Calculated properties

3C-SiC (F-43m) with Mg on 6.25% of the C sites (3.0×10²¹ cm⁻³), periodic array of neutral dopants, at the undoped r2SCAN lattice, site symmetry 3m, no spin-orbit coupling | TASK on r2SCAN geometries (remark: not checked against measurements; another form is close in energy, and other methods may prefer it) | computed mean energy of the impurity band in the gap (above the valence band edge): 1.61 eV | computed bottom of the impurity band in the gap (above the valence band edge): 1.31 eV | computed top of the impurity band in the gap (above the valence band edge): 1.96 eV | filling of the impurity band in the gap: 100 % | share on Mg of the impurity band in the gap: 3 % | share on Mg's neighbors of the impurity band in the gap: 41 %
CO adsorbed on bare WC(0001), ending in W, coverage 1.14 per nm², intact | vdW-DF2 | shortest bond from adsorbate C to surface W: 2.01 Å
clean (100) surface of germanium with p(2×2) ordering of buckled dimers, C atom (bonded to 2 C and Co, and to Ge of the surface) of intact adsorbed dicobalt hexacarbonyl tert-butylacetylene, adsorbate coverage of 0.78 per nm² | r2SCAN ΔSCF on r2SCAN+rVV10 geometries (remark: not checked against measurements; partly dissociated, with a bond stretched by over 18%) | core-level C 1s binding-energy shift (relative to C bonded to 2 C and 2 Co in gaseous CCTBA): -1.67 eV | initial-state part of the C 1s shift (relative to C bonded to 2 C and 2 Co in gaseous CCTBA): 0.21 eV | final-state (screening) part of the C 1s shift (relative to C bonded to 2 C and 2 Co in gaseous CCTBA): -1.88 eV
aluminum arsenide, Ge interstitial migration, path: the lowest for long-range travel, charge +2 | DFT (r2SCAN) (remark: not checked against measurements) | lowest principal value of the saddle's elastic dipole less the ground state's orientation average (positive if it expands the crystal): -3.3 eV | middle principal value of the saddle's elastic dipole less the ground state's orientation average (positive if it expands the crystal): 6.9 eV | highest principal value of the saddle's elastic dipole less the ground state's orientation average (positive if it expands the crystal): 6.9 eV
β-Si$_{3}$N$_{4}$(0001) slab with 6.0 F and 6.0 NH per nm² on its surface, surface F atom (bonded to Si, and to Zr of the adsorbate; level with the adsorbate-free surface's top heavy atom) beside intact adsorbed ZrCl4, adsorbate coverage of 0.67 per nm² | r2SCAN ΔSCF on r2SCAN+rVV10 geometries (remark: its lab check passed, but had no case like this) | core-level F 1s binding energy (from the vacuum level of the adsorbate-free surface, calibrated to one measured line): 692.48 eV
aqueous equilibrium [Hg(C2O4)(H2O)3] + C2O4²⁻ ⇌ [Hg(C2O4)2(H2O)3]²⁻, ligand, in any protonation state: oxalate | r2SCAN-D4/SMD//B3LYP-D4 with 12 explicit outer waters (remark: the same calculation in ωB97M-V/SMD missed its lab check; the method's mean absolute error on like measurements is 2.9 log units) | log10 of the binding constant at 25 °C: 2.2
α-quartz silica, Ga-on-Si substitution neighboring a Ga-on-Si substitution, charge -1, spin 1/2, about C1 symmetry, nucleus: Ga with 4 O at 1.78 to 1.90 Å, part of the defect, 1.9 Å from the atom with the most spin | r2SCAN on HSE06 geometries | quadrupole coupling eQVzz/h of ⁶⁹Ga: 32.2 MHz | net spin on the atom (in its Voronoi cell): -0.007 electrons
bare monoclinic HfO2(-111), one impact of a neutral 50 eV Kr atom, incident along the normal, on a line that passes 0.80 Å from O 1.2 Å below the top and 1.59 Å from Hf 1.2 Å below the top, slab at 0 K, depths below the host's highest atom, negative above it | r2SCAN molecular dynamics (remark: one trajectory, not a mean) | kinetic energy of the slab (at 1.2 fs): 0.00 eV | kinetic energy of the slab (at 7.3 fs): 0.00 eV | kinetic energy of the slab (at 13.3 fs): 0.00 eV | kinetic energy of the slab (at 19.4 fs): 0.03 eV | kinetic energy of the slab (at 25.7 fs): 0.85 eV | kinetic energy of the slab (at 33 fs): 7.64 eV